Simulation summary

Task: estimate the DFT (PBEsol) result for CuPtScZn in F-43m, cubic.
Answer: min. optical phonon freq. at Γ (imag. as negative) 98.07 cm⁻¹

Task: estimate the r2SCAN meta-GGA result for IrNb2Ru5 in Amm2, orthorhombic (at the lattice parameters of V2Ru5Ir).
Answer: average DOS within approximately ±0.2 eV of the Fermi level 1.114 states/eV per atom

Q: What does r2SCAN meta-GGA give for AgSe2Y in P2/m, monoclinic?
A: The static dielectric constant κ is 14.5.

Task: estimate the HSE06 hybrid DFT result for Bi2Ca3 in R-3, rhombohedral (remark: doubtful: it includes the strain energy of another functional's geometry).
Answer: heat of formation -0.99 eV/atom
Measurements on Bi2Ca3 (phase not stated) find a formation enthalpy of -126 kcal/mol (298 K).